Computed values

crystal, space group, system, theory, calculated band gap [eV], measured
Mg3Y2Au4, -, "thin (10-10)-oriented layer, film thickness ~8 Å, plane indexed on the ordered lattice, Ag replacing the outermost Au atoms", HSE06, 0.0, -
In2Ga2STe5(010) slab, Cm, 8.3 Å thick, PBEsol, 1.2, -
B4PAsBi2, R3m, -, HSE06, 0.7, -
rock salt cerium antimonide(110) slab, -, 11.1 Å thick, HSE06, 0.0, "bulk CeSb (Fm-3m): band gap = 0 eV (a metal, no gap)"
ScZrP2, P4/mmm, -, HSE12s, 0.0, -
YLuO3(0001) slab, R-3, 9.9 Å thick, HSE06, 3.5, -
HfTiCu, -, "(110) film, about 11 Å thick, with Pd for the outermost Cu", r2SCAN, 0.0, -
Al4PAsBiSb, Pm, -, HSE06, 0.7, -
SiSn, P-3m1, -, r2SCAN, 0.5, -
Hf3RhCu2, -, "thin (110)-oriented layer, film thickness ~9 Å, {110}-oriented with respect to the parent cubic axes", r2SCAN, 0.0, -
Ti4Mo3(110) slab, C2/m, 8.0 Å thick, HSE06, 0.0, -
Pd3AgTe(010) slab, P2_1/m, 7.1 Å thick, HISS, 0.0, -
V3Cr5(110) slab, P4/mmm, 10.1 Å thick, HSE06, 0.0, -
SrLaAgIn, F-43m, "(110) surface, 5.5 Å film", HSE06, 0.0, -
SrYAuSe3, P21/m, "(010) surface, 8.2 Å film", HSE06, 2.8, -
CsNaMgO2(110) slab, C2/c, 10.0 Å thick, r2SCAN+rVV10, 1.9, -
HfTi2C2N, P3m1, -, HSE03+SOC, 0.0, -
Ti8Si2CN3, Cm, -, HSE06, 0.0, -
BaMgH4, Cmcm, -, HSE06, 3.3, -
ordered Cd0.5Hg0.5S, R3m, -, HSE06@PBE, 1.0, -
Ca4Zn3In, I4/mmm, -, r2SCAN+D3(BJ)-ATM, 0.0, -
ZrRhCuIn, -, "thin (110)-oriented layer, around 9 angstroms thick, outermost copper swapped out for cobalt", HSE06, 0.0, -
Sc4PtPd2Zn, C2/m, -, HSE06, 0.0, -
In4GeS3, Pmmn, -, HSE06, 0.0, -
RhCo2, P4/nmm, "(100) surface, 6.5 Å film", HSE06, 0.0, -
Ga2Al2NP3(11-20) slab, R3m, 5.5 Å thick, HSE06, 1.4, -
Mg5Bi, -, "(10-10) film, about 8 Å thick ({11-20} on the underlying hexagonal axes), with Al for the outermost Mg", HSEsol, 0.0, -
Ni2Cu5, Immm, -, r2SCAN, 0.0, -
BaLaNO, R3m, "(11-20) surface, 9.4 Å film", HISS, 1.8, -
NbRh5(100) slab, Cmmm, 3.8 Å thick, PBEsol, 0.0, -
ZrVS2Se2, P2/m, "sheet, 2 layers", rev-vdW-DF2, 0.0, -
Cs2PbZn2S4(010) slab, C2/m, 4.0 Å thick, r2SCAN, 2.5, -